DFT results

Calculations on yttrium metaborate (YB3O6) [P21/c, monoclinic] with DFT (r2SCAN) yield a magnetic moment per atom of 0.00 μB/atom. Calculations on CuNiVO4 [Cmcm, orthorhombic] with r2SCAN+rVV10 yield a magnetic moment per atom of 0.00 μB/atom. Calculations on Pd3Se [Cmcm, orthorhombic] with hybrid DFT (HSE06) yield a magnetic moment per atom of 0.00 μB/atom. With DFT (r2SCAN), we obtain for Cs2CaCl4 [I4/mmm] a magnetic moment per atom of 0.00 μB/atom. Calculations on VSbO5 [P41212] with DFT (r2SCAN) yield a magnetic moment per atom of 0.00 μB/atom. Calculations on rocksalt hafnium monoxide with DFT (r2SCAN) yield a magnetic moment per atom of 0.00 μB/atom. Calculations on Ba4La2Cu5TiO14 [P4/mmm, tetragonal] with DFT (r2SCAN) yield a magnetic moment per atom of 0.00 μB/atom. Calculations on Lu9V6C14 [C2/m, monoclinic] with DFT (r2SCAN) yield a magnetic moment per atom of 0.00 μB/atom. Calculations on Sr4Bi6O13 [Amm2] with r2SCAN+rVV10 yield a magnetic moment per atom of 0.00 μB/atom. With DFT (r2SCAN), we obtain for LaCuSb2 [I4/mmm, tetragonal] a magnetic moment per atom of 0.00 μB/atom. With DFT (r2SCAN), we obtain for Cr2NbO3 [P4/mmm] a magnetic moment per atom of 0.00 μB/atom. With DFT (r2SCAN), we obtain for NaMgH3 [Pnma] a magnetic moment per atom of 0.00 μB/atom.